Task: estimate the r2SCAN result for cubic Cu₃CaBa₄O₉ (No. 223).
Answer: Fermi-level density of states 0.25 per eV per atom

Task: estimate the r2SCAN result for orthorhombic GaMg₂Ba (No. 63).
Answer: Mg quadrupolar coupling constant C_Q (absolute value) 5.07 MHz, highest Mg NQR frequency 1.52 MHz, electric field gradient (EFG) V_zz at gallium nuclei -1.93 ×10²¹ V/m², EFG asymmetry parameter η at the Ga site 0.15, Ga quadrupolar coupling constant C_Q (absolute value) 7.97 MHz and highest Ga NQR frequency 4.00 MHz

Task: estimate the r2SCAN result for tetragonal Ga₂ZnNiY (No. 119).
Answer: Ga 4s orbital occupancy per atom 1.2, occupied Ga 4s band center relative to the Fermi level -6.97 eV, Ga 4p orbital occupancy per atom 2.7 and occupied Ga 4p band center relative to the Fermi level -2.87 eV

Task: estimate the r2SCAN result for monoclinic Fe₂Y₂B₂C (No. 12).
Answer: Fermi-level density of states 0.32 per eV per atom

Task: estimate the r2SCAN result for BaTa2As2 (I4/mmm).
Answer: mean atomic volume 23.4 A^3/atom

Q: What does r2SCAN give for monoclinic C₁₆H₁₃BN₂ (No. 4)?
A: The non-SOC r2SCAN band gap is 2.26 eV.

Q: What does r2SCAN+rVV10 shifted to the HSE06 gap give for tetragonal TlK₄I₅ (No. 87)?
A: The refractive index perpendicular to the c axis at 589 nm is 1.91 and the refractive index for 589 nm light polarised parallel to the c-axis is 1.95.

Q: What does r2SCAN give for tetragonal Au₃AgSr₂As₄ (No. 115)?
A: The mean atomic volume is 22.2 A^3/atom.